{"compound": "AuNi2Pd9", "space_group": "P4/mmm, no. 123", "method": "mBEEF", "net magnetic moment [μB per atom]": 0.40}